Calculated properties

PBE+D3(BJ) run on BiAlO₃ (space group #167) finished: hole conductivity effective mass (directional harmonic mean) = 1.032 m₀
PW91 run on cadmium(II) fluoride (CdF₂), 2D sheet, under an in-plane biaxial strain of +2% (remark: doubtful) finished: hole conductivity effective mass (directional harmonic mean) = 3.594 m₀